Calculated properties

IrB$_2$ (100) surface (Pmmn, orthorhombic), 7.8 Å slab
functional: LDA
work function: 5.47 eV

HfTe (11$\bar{2}$0) surface (P$\bar{6}$m2, hexagonal), 5.5 Å slab
functional: LDA
work function: 3.93 eV